DFT results

compound & space group & system & method & remark & result \\
\hline
tetragonal Hf$_4$ZrRh & P4/mmm & - & PBEsol+DMFT & - & maximum long-time d-shell magnetic moment in the paramagnetic phase 0.058 μB; largest instantaneous d-shell moment m$_{inst}$ 1.225 μB; mass enhancement m*/m 1.012 \\
tetragonal YZrTe & P4/nmm & - & PBEsol & - & lowest Γ-point phonon frequency excluding acoustic modes (imaginary reported as negative) 87.02 1/cm; 300 K lattice-scattering resistivity in the basal plane 17.87 μΩ cm; c-axis electron-phonon resistivity at 300 K 67.31 μΩ cm; electron-phonon mass enhancement parameter λ 0.268; electron mean free path at 300 K 8.914 nm \\
orthorhombic ZrTi$_7$C$_2$N$_2$ & Imm2 & - & PET-MAD-S 1.6 (machine-learned potential) & - & VRH shear modulus G 87.29 GPa; Hill-averaged Young's modulus 226.8 GPa; Γ-point frequency of the computational cell's topmost phonon branch 653.1 1/cm; Zr$_4$CN–Ti$_4$CN mixing energy (Cmmm endmembers as reference) 24.51 meV/atom; Poisson's ratio (Hill) 0.299; polycrystalline longitudinal sound velocity 7.782 km/s \\
rhombohedral Al$_5$P$_2$As$_2$Bi & R3m & - & optB88-vdW & - & volume per atom 24.0 Å3/atom \\
tetragonal Hf$_2$Ge & I4/mcm & - & PBEsol & - & formation energy from the elements -0.72 eV atom⁻¹ \\
Sn5Ge4Si3 & P3m1 & - & PBEsol & - & elastic stiffness c44 26.35 GPa; Poisson's ratio (Hill) 0.281; empirical-model Hv 4.389 GPa; polycrystalline longitudinal sound velocity 4.359 km/s; polycrystalline transverse sound velocity 2.404 km/s; Debye temperature from elastic constants 267.1 K \\
tetragonal NiAu & P4/nmm & at 4 GPa & PBEsol+DMFT & - & maximum long-time d-shell magnetic moment in the paramagnetic phase 0.383 μB; largest instantaneous d-shell moment m$_{inst}$ 1.026 μB; mass enhancement m*/m 2.577 \\
orthorhombic Ru$_2$N & Pnnm & - & PET-MAD-S 1.6 (machine-learned potential) & - & formation energy from the elements 0.43 eV atom⁻¹ \\
LiBeBi & P63mc & - & PBEsol & - & orientationally averaged effective hole mass (harmonic average) 0.147 m0; VRH shear modulus G 39.83 GPa; Hill-averaged Young's modulus 94.90 GPa; elastic stiffness c11 110.7 GPa; elastic stiffness c12 30.36 GPa \\
trigonal Mg$_3$ZnSi$_2$O$_8$ & P$\bar{3}$m1 & - & HSE06 & doubtful: it includes the strain energy of another functional's geometry & formation energy from the elements -2.70 eV atom⁻¹ \\
trigonal ScInAlN$_3$ & P3m1 & +1% biaxial strain in the (0001) plane & r2SCAN+rVV10 & - & calculated direct gap E$_g$,dir 2.743 eV \\
TaH & Cccm & - & RPA@r2SCAN & - & formation energy from the elements -0.15 eV atom⁻¹ \\
ZrPdSi2 & R-3m & - & HSE06 & - & elastic stiffness c13 104.9 GPa; elastic stiffness c33 181.5 GPa; elastic stiffness c44 76.26 GPa; Poisson's ratio (Hill) 0.335; polycrystalline longitudinal sound velocity 5.909 km/s; polycrystalline transverse sound velocity 2.941 km/s \\
Mg6TiO8 & Fm-3m & -1.5% uniaxial strain along [001] & r2SCAN & without LO-TO splitting & maximum zone-center phonon frequency (no LO-TO splitting) 674 1/cm \\
rhombohedral Ga$_2$Al$_3$P$_5$ & R3m & at 4 GPa & PBEsol & - & volume per atom 19.5 Å3/atom \\
monoclinic Sc$_4$AsSb$_2$Bi & P2/m & -1.2% biaxial strain in the (001) plane & LDA & - & density of states N(E) averaged over approximately E$_F$ ± 0.2 eV 0.199 states/eV per atom \\